DFT results

Crystal & Space group & Method & Result \\
\hline
LiScI₄ & C2/m & r²SCAN+rVV10 & monolayer ionization potential 6.42 eV; electron affinity EEA of the free-standing monolayer 4.54 eV; layer thickness z_max − z_min from atomic coordinates 3.42 angstrom; monolayer strain on release from the crystal 0.0 %; bulk layer spacing d 6.81 angstrom; shortest interatomic distance between layers 4.19 angstrom \\
SrSnBr₄ & C2/m & r²SCAN+rVV10 & monolayer ionization potential 6.62 eV; electron affinity EEA of the free-standing monolayer 3.64 eV; layer thickness z_max − z_min from atomic coordinates 3.23 angstrom; bulk layer spacing d 6.19 angstrom; shortest interatomic distance between layers 3.92 angstrom \\
LiPbVO4 & P21/m & r²SCAN+rVV10 & monolayer ionization potential 6.01 eV; electron affinity EEA of the free-standing monolayer 2.18 eV; layer thickness z_max − z_min from atomic coordinates 5.07 angstrom; bulk layer spacing d 6.77 angstrom; shortest interatomic distance between layers 2.75 angstrom \\
LiTi2I6 & P-1 & r²SCAN+U+rVV10 & monolayer ionization potential 5.39 eV; electron affinity EEA of the free-standing monolayer 4.65 eV; layer thickness z_max − z_min from atomic coordinates 3.49 angstrom; monolayer strain on release from the crystal 0.0 %; bulk layer spacing d 6.85 angstrom; shortest interatomic distance between layers 4.18 angstrom \\
BiAlSe₃ & Ama2 & r²SCAN+rVV10 & monolayer ionization potential 6.09 eV; electron affinity EEA of the free-standing monolayer 3.94 eV; layer thickness z_max − z_min from atomic coordinates 8.06 angstrom; bulk layer spacing d 11.13 angstrom; shortest interatomic distance between layers 3.71 angstrom \\
MnPt₂Se₆ & C2/m & r²SCAN+rVV10 & monolayer ionization potential 5.70 eV; electron affinity EEA of the free-standing monolayer 4.87 eV; layer thickness z_max − z_min from atomic coordinates 2.75 angstrom; bulk layer spacing d 5.85 angstrom; shortest interatomic distance between layers 3.76 angstrom \\
ThOBr & R-3m & r²SCAN+rVV10 & monolayer ionization potential 3.90 eV; electron affinity EEA of the free-standing monolayer 2.81 eV; layer thickness z_max − z_min from atomic coordinates 6.90 angstrom; monolayer strain on release from the crystal 0.0 %; bulk layer spacing d 10.00 angstrom; shortest interatomic distance between layers 3.89 angstrom \\
Tl₄SeS & C2/m & r²SCAN+rVV10 & monolayer ionization potential 4.78 eV; electron affinity EEA of the free-standing monolayer 3.29 eV; layer thickness z_max − z_min from atomic coordinates 3.58 angstrom; bulk layer spacing d 5.71 angstrom; shortest interatomic distance between layers 3.46 angstrom \\
C₉H₄N₂O₄Pb & P2₁/c & r²SCAN+rVV10 & monolayer ionization potential 4.97 eV; electron affinity EEA of the free-standing monolayer 1.41 eV; layer thickness z_max − z_min from atomic coordinates 12.77 angstrom; bulk layer spacing d 12.82 angstrom; shortest interatomic distance between layers 1.72 angstrom \\
Tl2SeO3 & C2/m & r²SCAN+rVV10 & monolayer ionization potential 5.46 eV; electron affinity EEA of the free-standing monolayer 1.69 eV; layer thickness z_max − z_min from atomic coordinates 5.06 angstrom; bulk layer spacing d 5.74 angstrom; shortest interatomic distance between layers 2.84 angstrom \\
PbIn₂Br₂Cl₂ & C2/m & r²SCAN+rVV10 & monolayer ionization potential 5.93 eV; electron affinity EEA of the free-standing monolayer 3.06 eV; layer thickness z_max − z_min from atomic coordinates 4.01 angstrom; bulk layer spacing d 6.41 angstrom; shortest interatomic distance between layers 3.39 angstrom \\
CuSb6O8(SO4)2 & P-1 & r²SCAN+rVV10 & monolayer ionization potential 7.13 eV; electron affinity EEA of the free-standing monolayer 5.81 eV; layer thickness z_max − z_min from atomic coordinates 8.84 angstrom; bulk layer spacing d 9.15 angstrom; shortest interatomic distance between layers 2.81 angstrom \\
Li₂TeBr₆ & P-31m & r²SCAN+rVV10 & monolayer ionization potential 7.20 eV; electron affinity EEA of the free-standing monolayer 4.33 eV; layer thickness z_max − z_min from atomic coordinates 3.10 angstrom; monolayer strain on release from the crystal 0.2 %; bulk layer spacing d 6.29 angstrom; shortest interatomic distance between layers 3.90 angstrom \\
PbReO₄F & C2/m & r²SCAN+rVV10 & monolayer ionization potential 7.54 eV; electron affinity EEA of the free-standing monolayer 3.05 eV; layer thickness z_max − z_min from atomic coordinates 2.79 angstrom; bulk layer spacing d 4.46 angstrom; shortest interatomic distance between layers 2.79 angstrom \\
MgIn₂Te₄ & R-3m & r²SCAN+rVV10 & monolayer ionization potential 4.95 eV; electron affinity EEA of the free-standing monolayer 4.00 eV; layer thickness z_max − z_min from atomic coordinates 11.01 angstrom; monolayer strain on release from the crystal 0.0 %; bulk layer spacing d 14.39 angstrom; shortest interatomic distance between layers 4.22 angstrom \\
Ba₃Hf₂Se₇ & Cmmm & r²SCAN+rVV10 & monolayer ionization potential 4.48 eV; electron affinity EEA of the free-standing monolayer 3.79 eV; layer thickness z_max − z_min from atomic coordinates 10.67 angstrom; bulk layer spacing d 13.12 angstrom; shortest interatomic distance between layers 3.63 angstrom \\
Rh₂VTe₆ & C2/m & r²SCAN+rVV10 & monolayer ionization potential 4.97 eV; electron affinity EEA of the free-standing monolayer 4.84 eV; layer thickness z_max − z_min from atomic coordinates 3.50 angstrom; bulk layer spacing d 6.49 angstrom; shortest interatomic distance between layers 3.74 angstrom \\
AcH₂I & P-3m1 & r²SCAN+rVV10 & monolayer ionization potential 6.69 eV; electron affinity EEA of the free-standing monolayer 3.50 eV; layer thickness z_max − z_min from atomic coordinates 8.18 angstrom; monolayer strain on release from the crystal 0.0 %; bulk layer spacing d 11.63 angstrom; shortest interatomic distance between layers 4.24 angstrom \\
Ni₃PtSe₈ & R-3m & r²SCAN+rVV10 & monolayer ionization potential 5.38 eV; electron affinity EEA of the free-standing monolayer 5.02 eV; layer thickness z_max − z_min from atomic coordinates 2.57 angstrom; monolayer strain on release from the crystal -0.5 %; bulk layer spacing d 5.52 angstrom; shortest interatomic distance between layers 3.56 angstrom \\
In₂HfI₄Cl₂ & C2/m & r²SCAN+rVV10 & monolayer ionization potential 6.17 eV; electron affinity EEA of the free-standing monolayer 4.00 eV; layer thickness z_max − z_min from atomic coordinates 3.32 angstrom; bulk layer spacing d 6.24 angstrom; shortest interatomic distance between layers 3.62 angstrom \\
Hf₂ZrSe₆ & C2/m & r²SCAN+rVV10 & monolayer ionization potential 5.92 eV; electron affinity EEA of the free-standing monolayer 5.04 eV; layer thickness z_max − z_min from atomic coordinates 3.13 angstrom; monolayer strain on release from the crystal 0.0 %; bulk layer spacing d 6.36 angstrom; shortest interatomic distance between layers 3.86 angstrom \\
CaSb₂O₄ & C2/m & r²SCAN+rVV10 & monolayer ionization potential 5.33 eV; electron affinity EEA of the free-standing monolayer 1.89 eV; layer thickness z_max − z_min from atomic coordinates 6.16 angstrom; bulk layer spacing d 9.42 angstrom; shortest interatomic distance between layers 3.60 angstrom \\
HfTe₂S₆ & C2/m & r²SCAN+rVV10 & monolayer ionization potential 6.10 eV; electron affinity EEA of the free-standing monolayer 4.89 eV; layer thickness z_max − z_min from atomic coordinates 3.06 angstrom; monolayer strain on release from the crystal 0.0 %; bulk layer spacing d 5.96 angstrom; shortest interatomic distance between layers 3.63 angstrom \\
Li2HfBr6 & P-31m & r²SCAN+rVV10 & monolayer ionization potential 7.61 eV; electron affinity EEA of the free-standing monolayer 3.84 eV; layer thickness z_max − z_min from atomic coordinates 3.02 angstrom; monolayer strain on release from the crystal 0.3 %; bulk layer spacing d 6.25 angstrom; shortest interatomic distance between layers 3.87 angstrom \\